Simulation summary

TiSi<sub>2</sub> (Cmcm), phosphorus interstitial, another low site, P takes a site of Si and pushes that atom out, P next to 3 Si and 4 Ti, host Si displaced off the lattice sites, 0.35 Å from the nearest ideal Si site
functional: PBEsol on rescaled r2SCAN geometries
remark: not checked against measurements; the lowest interstitial has a host atom off its site, which may take a high barrier to reach
relative energy (above r2SCAN's most stable site, which has P next to 2 Si and 6 Ti, host Si displaced off the lattice sites; without zero-point energy): 0.11 eV

Ti<sub>2</sub>N (P4<sub>2</sub>/mnm), boron interstitial, another low site, B takes a site of N and pushes that atom out, B next to 6 Ti and 1 N, host N displaced off the lattice sites, 0.18 Å from the nearest ideal N site
functional: PBEsol on rescaled r2SCAN geometries
remark: not checked against measurements
relative energy (above r2SCAN's most stable site, which has B next to 6 Ti and 2 N; without zero-point energy): 0.21 eV

RuO<sub>2</sub> (P4<sub>2</sub>/mnm), fluorine interstitial, another low site, F next to 1 Ru and 6 O, 1.47 Å from the nearest ideal O site
functional: RPBE on rescaled r2SCAN geometries
remark: not checked against measurements; run without spin, though r2SCAN would give the crystal moments
relative energy (above r2SCAN's most stable site, which has F next to 3 Ru and 4 O, host O displaced off the lattice sites; without zero-point energy): 0.11 eV

WC (P-6m2), interstitial Ar, another low site, Ar takes a site of C and pushes that atom out, Ar next to 6 W and 3 C, host C displaced off the lattice sites, 0.43 Å from the nearest ideal C site
functional: PBEsol on rescaled r2SCAN geometries
remark: not checked against measurements; the small cell strains the interstitial, raising its energy
relative energy (above r2SCAN's most stable site, which has Ar next to 6 W and 9 C, host C displaced off the lattice sites; without zero-point energy): -0.31 eV

NiSi (Pnma), oxygen interstitial, another low site, O next to 2 Si and 1 Ni, 1.32 Å from the nearest ideal Si site
functional: r2SCAN+rVV10 on rescaled r2SCAN geometries
remark: not checked against measurements
relative energy (above r2SCAN's most stable site, which has O next to 1 Si and 3 Ni; without zero-point energy): 0.16 eV

Pd (Fm-3m), iodine interstitial, another low site, I next to 7 Pd, 1.79 Å from the nearest ideal Pd site
functional: r2SCAN+rVV10 on rescaled r2SCAN geometries
remark: not checked against measurements; run without spin, though r2SCAN would give the crystal moments; the small cell strains the interstitial, raising its energy
relative energy (above r2SCAN's most stable site, which has I next to 10 Pd, host Pd displaced off the lattice sites; without zero-point energy): 0.09 eV

Ni<sub>3</sub>Si (Pm-3m), chlorine interstitial, another low site, Cl next to 6 Ni and 2 Si, host Ni displaced off the lattice sites, 1.24 Å from the nearest ideal Ni site
functional: PBEsol on rescaled r2SCAN geometries
remark: not checked against measurements; the small cell strains the interstitial, raising its energy
relative energy (above r2SCAN's most stable site, which has Cl next to 6 Ni; without zero-point energy): 0.02 eV